tetragonal intermetallic Pd$_{2}$Be (I4/mmm, no. 139), neutral Pd vacancy | r2SCAN with the RPA's correction | V_Pd formation energy (RPA-corrected) 2.03 eV
L12 Pd$_{3}$Ti (Pm-3m, no. 221), neutral Pd vacancy | r2SCAN with the RPA's correction | V_Pd formation energy (RPA-corrected) 2.44 eV
Pd2Zn (I4/mmm), neutral Pd vacancy | r2SCAN with the RPA's correction | V_Pd formation energy (RPA-corrected) 1.61 eV
D022 InPd$_{3}$, neutral Pd vacancy | r2SCAN with the RPA's correction | V_Pd formation energy (RPA-corrected) 1.26 eV